## (110)-oriented TiPt<sub>2</sub>Al surface (space group P4/mmm, #123), thickness t = 6.0 Å
HISS+SOC results
calculated VBM–CBM gap: 0.00 eV

## Sr<sub>2</sub>SnO<sub>4</sub> (strontium orthostannate) (space group Pbam, #55)
r2SCAN meta-GGA results
a: 6.088 Å
cell length b: 10.10 Å
lattice constant c: 3.371 Å

## CuBC<sub>4</sub>N<sub>4</sub> (copper(I) tetracyanoborate) (space group P-43m, #215), Ga substituting for C, 1 out of 16
HSE06 hybrid DFT results
calculated highest occupied to lowest unoccupied eigenvalue gap: 2.381 eV
total spin magnetic moment of the cell: 1 μB
largest atomic spin magnetic moment: 0.394 μB

## WCo<sub>3</sub> (space group Pmmn, #59)
MACE-MPA-0 (machine-learned potential) results
ΔE<sub>f</sub>: -0.05 eV/atom

## Ti<sub>2</sub>NbZn (space group P4/mmm, #123), Ta substituting for Nb, 1 out of 8
r2SCAN meta-GGA results
mean density of states in a window of roughly ±0.4 eV centred on E<sub>F</sub>: 0.948 states/eV per atom

## (010)-oriented MgZrNi<sub>2</sub> surface (space group Amm2, #38), thickness t = 5.0 Å
DFT (PBEsol) results
surface energy per unit area: 1.82 J m⁻²

## Ta<sub>6</sub>PdRhPt<sub>4</sub> (space group I4/mmm, #139)
HISS results
calculated VBM–CBM gap: 0.00 eV

## BaGa<sub>2</sub>Ge<sub>2</sub> (space group I4/mmm, #139)
r2SCAN meta-GGA results
a: 4.460 Å
lattice constant c: 11.86 Å
ρ: 5.943 g cm⁻³
mean nearest-neighbor separation: 2.810 Å
shortest interatomic distance: 2.632 Å

## (101)-oriented Ru<sub>2</sub>CoAl<sub>3</sub> surface (space group P4/mmm, #123), thickness t = 5.6 Å
HSE06 hybrid DFT results
remark: doubtful: it includes the strain energy of another functional's geometry
surface energy per unit area: 2.88 J m⁻²

## Ta<sub>5</sub>CN<sub>4</sub> (space group P-6m2, #187), neutral C vacancy, relative to the pure elements, supercell of 40 atoms
r2SCAN-L results
remark: doubtful: it includes the strain energy of another functional's geometry
ΔE<sub>f</sub>: 2.12 eV

## BaMg<sub>2</sub>AgSi (space group Fmm2, #42)
DFT (PBEsol) results
mean density of states in a window of roughly ±0.4 eV centred on E<sub>F</sub>: 0.450 states/eV per atom

## Ba2Mg3AlGe4 (space group P-4m2), neutral Ba interstitial, 30-atom cell
DFT (PBEsol) results
mean density of states in a window of roughly ±0.4 eV centred on E<sub>F</sub>: 0.239 states/eV per atom

## (110)-oriented Cs<sub>2</sub>AgRhF<sub>6</sub> surface (space group Fm-3m, #225), thickness t = 6.2 Å
DFT (PBEsol) results
surface energy per unit area: 0.37 J m⁻²

## TiMoGe (space group Pnma, #62)
rVV10 results
mean density of states in a window of roughly ±0.4 eV centred on E<sub>F</sub>: 0.560 states/eV per atom

## NiZnGa (space group P4<sub>2</sub>/mmc, #131), Fe substituting for Ni, with 25% iron
DFT-LDA results
mean density of states in a window of roughly ±0.4 eV centred on E<sub>F</sub>: 0.437 states/eV per atom

## (100)-oriented FeRhCu<sub>2</sub> surface (space group I-4m2, #119), thickness t = 5.5 Å
MACE-MPA-0 (machine-learned potential) results
surface energy per unit area: 1.66 J m⁻²